First-principles data

When cubic Sr2ScSnO6 in Fm-3m, cubic is calculated with r²SCAN, the volume is 13.6 Å³/atom. We ran r²SCAN on La4Rh7Sb6 in Im-3m and found that its volume is 21.4 Å³/atom. When trigonal SrMgZn2Al2 in P-3m1, trigonal is calculated with r²SCAN, the volume is 21.3 Å³/atom. We ran r²SCAN on CrCo2 in Cmcm and found that its volume is 11.1 Å³/atom.